Computed values

When the etch step (*Si)(*SiF)2SiF + F2(g) → (*Si)(*SiF)SiF2 + *SiF2 (F2 breaking the Si-Si chain bond) on slab of Si(110) whose top-layer atoms are each capped with one F (cell area 1.25 nm²) is calculated with r²SCAN+rVV10, the Si-F bond length at the saddle point, shorter of two new bonds is 2.87 Å, the transition-state Si-F distance, longer of the two bonds made is 3.74 Å, the TS bond distance of the F–F bond cleaved in the reaction is 1.47 Å and the TS bond distance of the Si–Si bond cleaved in the reaction is 2.38 Å.